Computed values

HSE06-D3(BJ)//r2SCAN+rVV10 predicts that the reaction Hf(py)* + 4 Cl* → Hf vacancy + HfCl4(py)(g) (py = pyridine) at a top Hf atom (originally bonded to 4 O and 3 Cl) on chlorine-terminated m-HfO2(-111) with a Cl surface density of 9.2 nm⁻² (A = 1.31 nm² per surface cell) (remark: not checked against measurements; includes the strain of a crowded layer; may include a rearrangement of the surface) has an energy to desorb the etch product of 2.41 eV.